Computed values

Q: What does r²SCAN+rVV10 give for zirconium disulfide (P-3m1) (1T polytype, pulled in tension in the [0001] direction, other stresses relaxed)?
A: The true tensile stress (at 12.5% tensile strain) is 1.45 GPa and the true tensile stress (at 15% tensile strain) is 1.38 GPa.

Q: What does BEEF-vdW on rescaled rev-vdW-DF2 geometries give for the Si-terminated (021) surface of C49-TiSi<sub>2</sub> containing one As-on-Ti point defect at a depth of 4.2 Å (b the longest axis and a the shortest) (remark: the same calculation in rev-vdW-DF2 missed its lab check on pure metals; the real surface would probably be partly covered by its own adatoms)?
A: The substitution energy (As taken from gaseous AsH3 minus 3/2 H2, Ti returned to solid Ti) is 4.02 eV.

Q: What does LAK on r²SCAN geometries give for SnO2 (P42/mnm) with Se on 3.12% of the O sites (1.7×10²¹ cm⁻³) (periodic array of neutral dopants, at the undoped r2SCAN lattice, site symmetry m, no spin-orbit coupling) (remark: not checked against measurements)?
A: The calculated band gap of the undoped host is 2.191 eV.

Task: estimate the PBEsol result for the band of the antisymmetric Hf-N stretch of N bonded to two C and Hf (mixed with the rock of CH3 bonded to N; symmetric N-C stretch of CH3 bonded to N; 2 modes per cell) at the reacting site after the step Ge-H* + Hf(NMe2)4 → Ge-Hf(NMe2)3* + HNMe2 on Ge(111) with each topmost Ge atom capped by a single H (A<sub>cell</sub> = 1.2 nm²) (remark: the product may have lower forms).
Answer: harmonic wavenumber (intensity-weighted mean) 528 cm-1

Q: What does ωB97M-V/SMD//B3LYP-D4 give for the third TS of the aqueous SiF<sub>3</sub>-NHSi(CH<sub>3</sub>)<sub>3</sub> + H<sub>3</sub>PO<sub>4</sub> reaction (Si-N bond-breaking pathway, cluster model of SiCN) (3 further explicit waters, etchant at 1 mol/L, associative path; at this point: Si-O forms)?
A: The Si-N Wiberg bond order (bond to the leaving group) is 0.56, the intrinsic atomic orbital charge on the central Si is 1.98 e, the intrinsic atomic orbital charge on the leaving N is -0.95 e and the Si-O Wiberg bond order (forming bond) is 0.07.

Task: estimate the TASK on r²SCAN+rVV10 geometries result for 2H-stacked MoSe<sub>2</sub> (P63/mmc) in which vanadium substitutes for 4.17% of the molybdenum atoms (impurity density 6.7×10²⁰ cm⁻³) (bulk layered structure, periodically repeated neutral impurities, r2SCAN+rVV10 lattice of the pure host, spin-orbit coupling not included) (remark: not checked against measurements; the sampled k-points may miss some valleys).
Answer: Fermi level below the valence band edge 0.250 eV and Fermi level below the conduction band edge 1.421 eV

Task: estimate the r²SCAN on r²SCAN+rVV10 geometries result for reacted O3 (split into H2NO (with NH2 from the slab, with no bond to the surface) and O2 (on Ga)) on (10-10) surface of GaN with one NH<sub>2</sub> group bound to each outermost gallium atom and one hydrogen atom to each outermost nitrogen atom (adsorbate coverage of 1.01 per nm²) (remark: other products may be lower).
Answer: shift of the vacuum level by the adsorbate (relative to the adsorbate-free surface) 0.11 eV

Q: What does r²SCAN+rVV10 give for the band of the rock of CH3 bonded to Si (the 3rd highest in wavenumber of 3 such; one mode per cell) at the reacting site after the step SiMe3(NMe2) → SiMe3* + NMe2* on pristine Cu(111) (A<sub>cell</sub> = 0.9 nm²) (remark: such values missed their lab check in r2SCAN+rVV10; the product may have lower forms)?
A: The harmonic wavenumber is 683 cm-1 and the harmonic wavenumber with D in place of H is 511 cm-1.